At the r2SCAN level, NiSbAs (space group P2/m) shows a Ni 3d projected DOS at the Fermi level (states/eV per Ni atom) of 0.41, a Sb 5s projected DOS at the Fermi level (states/eV per Sb atom) of 0.055, a Sb 5p projected DOS at the Fermi level (states/eV per Sb atom) of 0.32, an As 4s projected DOS at the Fermi level (states/eV per As atom) of 0.058 and an As 4p projected DOS at the Fermi level (states/eV per As atom) of 0.27.

At the r2SCAN level, Sc1 Sn1 Zr2 (space group Cmcm) shows a Sc 3d projected DOS at the Fermi level (states/eV per Sc atom) of 0.39, a Zr 4d projected DOS at the Fermi level (states/eV per Zr atom) of 0.53, a Sn 5s projected DOS at the Fermi level (states/eV per Sn atom) of 0.008 and a Sn 5p projected DOS at the Fermi level (states/eV per Sn atom) of 0.099.

According to r2SCAN, Fe1 Ni2 (space group C2/m) has a Fe 3d projected DOS at the Fermi level (states/eV per Fe atom) of 0.59 and a Ni 3d projected DOS at the Fermi level (states/eV per Ni atom) of 0.69.

At the r2SCAN level, La3 Ni7 Rh2 (space group R-3m) shows a La 5d projected DOS at the Fermi level (states/eV per La atom) of 0.36, a La 4f projected DOS at the Fermi level (states/eV per La atom) of 0.044, a Ni 3d projected DOS at the Fermi level (states/eV per Ni atom) of 0.53 and a Rh 4d projected DOS at the Fermi level (states/eV per Rh atom) of 1.03.

At the r2SCAN level, S6 Y3 Zr1 (space group R-3) shows an Y 4d projected DOS at the Fermi level (states/eV per Y atom) of 0.074, a Zr 4d projected DOS at the Fermi level (states/eV per Zr atom) of 0.54 and a S 3p projected DOS at the Fermi level (states/eV per S atom) of 0.018.

According to r2SCAN, Ca1 Mn1 P2 V1 (space group I-4m2) has a Ca 3d projected DOS at the Fermi level (states/eV per Ca atom) of 0.18, a V 3d projected DOS at the Fermi level (states/eV per V atom) of 0.95, a Mn 3d projected DOS at the Fermi level (states/eV per Mn atom) of 0.42 and a P 3p projected DOS at the Fermi level (states/eV per P atom) of 0.12.

According to r2SCAN, Pd1 Rh3 Sn4 Sr2 (space group P-4m2) has a Sr 4d projected DOS at the Fermi level (states/eV per Sr atom) of 0.52, a Rh 4d projected DOS at the Fermi level (states/eV per Rh atom) of 0.78, a Pd 4d projected DOS at the Fermi level (states/eV per Pd atom) of 0.34, a Sn 5s projected DOS at the Fermi level (states/eV per Sn atom) of 0.067 and a Sn 5p projected DOS at the Fermi level (states/eV per Sn atom) of 0.55.

According to r2SCAN, Mg1 Pd3 Sc2 (space group P-3m1) has a Sc 3d projected DOS at the Fermi level (states/eV per Sc atom) of 0.70 and a Pd 4d projected DOS at the Fermi level (states/eV per Pd atom) of 0.16.